At the PBEsol (partly with r2SCAN force constants) + T-matrix and Boltzmann transport level, Cl on N's site in BN (space group F-43m) (neutral, 1e20 defects/cm³) (remark: the same calculation in r2SCAN missed its lab check; from a small supercell, whose images affect the defect strongly) shows a relative decrease in lattice thermal conductivity κL at 300 K of 59 % and an increase in thermal resistivity at 300 K of 1.6 m K/kW. According to DD-PBE0 on HSE06 geometries, the O vacancy complexed with a Ca-on-Ga substitution in β-gallium oxide (space group C2/m) (charge 0, spin 1/2, on the O site with 3 Ga at a mean 1.91 Å and the Ga site with 6 O at a mean 2.00 Å, about C1 symmetry, nucleus: Ca with 5 O at 2.14 to 2.31 Å, part of the defect, 3.21 Å from the atom with the most spin) (remark: this charge is never the stable one) has an eQV_zz/h for ⁴³Ca of -6.91 MHz and a spin density integrated over the atom's Voronoi cell of 0.095 electrons. According to HSE06, a Si-on-C antisite complexed with an As-on-Si substitution in 4H-silicon carbide (space group P6_3mc) (4H polytype, charge 0, spin 1/2, on the hexagonal site of C and the quasi-cubic site of Si, about Cs symmetry, nucleus: C with 4 Si at 1.87 to 1.90 Å, 3.38 Å from the atom with the most spin) (remark: this charge is never the stable one) has a principal ¹³C hyperfine coupling constant of smallest magnitude of 29.2 MHz, a principal ¹³C hyperfine coupling constant of intermediate magnitude of 29.2 MHz, a largest-magnitude principal component of the carbon-13 HFC tensor of 30.5 MHz and a core contribution to A_iso(¹³C) of 0.47 MHz. According to DD-r2SCAN, a Zn-on-In substitution complexed with a N-on-O substitution in bixbyite indium oxide (space group Ia-3) (in its lowest form at each charge) (remark: not checked against measurements) has a relaxation volume ΔV_rel of the +2 charge state, Fermi energy at the valence band edge of 4.6 Å3 and a ΔV_rel (q = +2, EF = EC) of 16.0 Å3. According to rev-vdW-DF2, CH3CH(CH2)CH3 adsorbed on Al-terminated γ-TiAl(110) precovered with 4.4 Al(CH3) per nm² (1.37 nm² cell) has a shortest adsorbate-to-substrate C–Al bond distance of 2.08 Å and an adsorbate C–C bond length of 1.53 Å. According to PBEsol on HSE06 geometries, a La-on-Zr substitution complexed with a F-on-O substitution in HfZrO4 (HZO) (space group Pc) (polar orthorhombic phase, Hf and Zr in alternate (001) planes, charge +1, spin 1/2, on the O site with 2 Hf and 1 Zr at a mean 2.11 Å, about C1 symmetry, nucleus: Hf with 7 O at 2.02 to 2.27 Å, 4.02 Å from the atom with the most spin) (remark: a lower, rearranged state exists; the isotropic part lacks core polarization) has an isotropic hyperfine coupling constant of ¹⁷⁷Hf of 8.54 MHz and a ¹⁷⁷Hf dipolar HFC A_dip (A∥ = A_iso + 2A_dip) of 5.38 MHz. At the r2SCAN level, a Si-on-Ge substitution complexed with an As-on-Ge substitution in tetragonal germanium dioxide (charge -1, atom: O with 1 Si at 1.74 Å, 1 Ge at 1.88 Å and 1 As at 2.05 Å, 1.7 Å from the defect) shows a ground-state Bader charge of O of -1.40 e and an O Bader charge variation ΔQ with respect to the perfect lattice of -0.11 e. At the ωB97M-V//r2SCAN+rVV10 level, the ligand transfer F* + HCl → Cl* + HF, which hands Cl to a top Pb atom (originally bonded to 7 F) on β-PbF2(111) slab (1.35 nm² cell) (remark: not checked against measurements; may include a rearrangement of the surface; other bonds change too) shows a net reaction energy including product desorption, relative to the separated reactants of -0.44 eV. At the optB88-vdW//rev-vdW-DF2 level, the reaction Cu(hfac)(cod)* → Cu(CF3C(O)CC(CF3)O)(cod)* + H* on Al-terminated θ-CuAl2(001) precovered with 21.9 Cu per nm² (1.83 nm² cell, cod: 1,5-cyclooctadiene, hfac: hexafluoroacetylacetonate) (remark: the same calculation in rev-vdW-DF2 missed its lab check on clean surfaces' barriers; the barrier may be far too high, as the path may not begin at the reactant's lowest pose; counts from the reactant's rearranged layer; the top may be too high, as its layer is in a higher form than the reactant's; the layer is metastable) shows an apparent activation energy relative to the gas-phase reactant of -0.77 eV. According to r2SCAN+rVV10, a Mo atom (bonded to 6 F, and to O of the surface) of intact adsorbed MoF6 on β-Si3N4(0001) with 6.0 OH and 6.0 NH per nm² (coverage 0.67 per nm²) (remark: the surface is metastable, as it has a lower form; a bond of the surface opens) has a shortest Mo–F bond of 1.83 Å, a longest Mo–F bond of 1.97 Å, a d(Mo–O_surf) of 1.90 Å and a z − z(top heavy atom of the adsorbate-free surface) of 1.7 Å. At the RPBE//r2SCAN+rVV10 level, the etch step (*O)2SiF2 + HCl(g) + NH3(g) → (*O)SiClF2 + *OH + NH3(g) (HCl breaking the Si-O back bond, with NH3 as the proton's relay; once the site has reacted with 1 HF) on SiO2(101) surface in the α-cristobalite phase with a silanol number of 4.9 OH/nm² (single silanols) (1.63 nm² cell) (remark: not checked against measurements; a better way to the gas may need less) shows a desorption energy of the gas-phase product of 0.34 eV. At the HSE06 on r2SCAN geometries level, a Ga atom (bonded to 5 O; to 4 O without the defect; 3.95 Å from the defect) at an O vacancy (charge +2; the missing O was bonded to 3 Ga; nearest metals Ga at 2.2 Å, Ga at 2.3 Å, Ga at 2.4 Å, Ga at 2.9 Å and Ga at 3.3 Å) in a-Ga-Zn-O (cation ratio Ga:Zn = 5:1) (remark: such values missed their lab check; a learned potential made the glass) shows a ⁷¹Ga NMR quadrupolar coupling parameter C_Q of -15.6 MHz.